[TASK] Ge replacing Si near the interface of Si4O5N2 on Si(001), 1.4 Å into the amorphous Si4O5N2 from interface 2, at a site bonded to 1 N + 3 O (remark: one site in one model; shallow levels aren't counted): most stable charge state over the full Si bandgap = 0.00 e
[HSE06] O dangling bond (backed by one Si) with added CH3 near the interface of SiO2 on Si(001) (model 2), 3.8 Å into the amorphous SiO2 from interface 2 (remark: one site in one model; shallow levels aren't counted; a lower structure may be missing): most stable charge state over the full Si bandgap = 0.00 e
[r²SCAN] Si dangling bond (backed by two Si and one O) with added O near the interface of HfO2 on Si(001), 0.6 Å into the Si from interface 2, the lower (001) face of Si against HfO2 (remark: one site in one model; shallow levels aren't counted; a lower structure may be missing; the passivant also bonds to other atoms): most stable charge state over the full Si bandgap = -1 e
[HSE06] interstitial O near the interface of ZrO2/SiO2 on Si(001), 2.3 Å into the amorphous SiO2 from interface 3, the second interface of SiO2 with ZrO2, bonded to 1 O + 1 Si at charge 0 (remark: one site in one model; shallow levels aren't counted): most stable charge state over the full Si bandgap = 0.00 e
[r²SCAN] a regular Si atom (as a self-trapping site) near the interface of HfO2/SiO2 on Si(110), 1.6 Å into the amorphous SiO2 from interface 3, the second interface of SiO2 with HfO2, at a site bonded to 4 O (remark: one site in one model; shallow levels aren't counted): most stable charge state over the full Si bandgap = 0.00 e
[HISS] Zr on Si's site near the interface of Hf0.5Zr0.5O2/SiO2 on Si(001), 0.6 Å into the amorphous Hf0.5Zr0.5O2 from interface 3, the second interface of SiO2 with Hf0.5Zr0.5O2, at a site bonded to 4 O (remark: one site in one model; shallow levels aren't counted): most stable charge state over the full Si bandgap = 0.00 e